Computed values

DFT-r2SCAN gives hexagonal Ca2Mg12Sn7 (#174) a magnetization M of 0.00 μB/atom.
DFT-r2SCAN predicts that rhombohedral O6Pb2SbSc (#146) has a magnetization M of 0.00 μB/atom.
r2SCAN+rVV10 predicts that hexagonal AsBe2Sc3Si2 (#187) has a magnetization M of 0.00 μB/atom.
r2SCAN+rVV10 predicts that monoclinic Br2OW (#12) has a magnetization M of 0.00 μB/atom.
DFT-r2SCAN gives monoclinic La2O7Si2 (#12) a magnetization M of 0.00 μB/atom.
DFT-r2SCAN predicts that hexagonal F2Yb (#189) has a magnetization M of 0.00 μB/atom.
DFT-r2SCAN predicts that orthorhombic Cs3LuO6Sc2 (#33) has a magnetization M of 0.00 μB/atom.
DFT-r2SCAN predicts that monoclinic F2O3ScTa (#15) has a magnetization M of 0.00 μB/atom.
r2SCAN+rVV10 predicts that rhombohedral InO3Ta (#148) has a magnetization M of 0.00 μB/atom.
DFT-r2SCAN gives KNa2B3O6 (P1) a magnetization M of 0.00 μB/atom.
DFT-r2SCAN predicts that orthorhombic Se4Ta (#66) has a magnetization M of 0.00 μB/atom.
DFT-r2SCAN gives hexagonal AcPd3 (#194) a magnetization M of 0.00 μB/atom.
BEEF-vdW gives orthorhombic LaPRu (#62) a magnetization M of 0.00 μB/atom.
DFT-r2SCAN gives cubic BeCoIrTi (#216) a magnetization M of 0.00 μB/atom.
DFT-PBE predicts that tetragonal Ga2Ni2Ti (#139) has a magnetization M of 0.00 μB/atom.
DFT (LDA) predicts that monoclinic LiNbS4Ta (#10) has a magnetization M of 0.00 μB/atom.